1. Sn2PbSeTe2 in P21/m, No. 11: DFT (PBE) (remark: doubtful: the gap is so narrow that the bands may be inverted) mean electron mass 0.12 m_e
2. Ba2MnFeO6 in P4/mmm, No. 123, biaxially strained by +3% in the (001) plane, cell otherwise fixed: DFT (r2SCAN) net moment 0.7 μB/atom
3. Al2AsSb in R3m, No. 160: PET-OMat-S (machine-learned potential) elastic constant C44 29.02 GPa
4. CrMnTe2 in R3m, No. 160: DFT (PBE) computed band gap 0.0 eV